Simulation summary

1. GaAgMg2S4 (space group I-42m, #121): LAK calculated bandgap energy 3.00 eV
2. ordered Mg0.6Hg0.4Se0.1S0.1Te0.8 (space group Pm, #6): HSE06 calculated bandgap energy 1.15 eV
3. In4AuIrSr2 (space group Amm2, #38), (010) surface plane, 11.2 Å thick film: HSE06 calculated bandgap energy 0.00 eV
4. Co2LaSiN (space group Cmcm, #63): HSE06 calculated bandgap energy 0.00 eV
5. SrAu6Ge (space group R-3m), (11-20) surface, 10.3 Å film: HISS calculated bandgap energy 0.00 eV
6. VCaRbI5Cl (space group P1, #1): PBEsol calculated bandgap energy 0.00 eV
7. Ta2Ca2O7 (space group C2/m, #12), (110) surface plane, 16.3 Å thick film: MS2 calculated bandgap energy 4.33 eV
8. La5Cu4Zn (space group P4/mmm), (101) surface, 10.6 Å film: HSE06 calculated bandgap energy 0.00 eV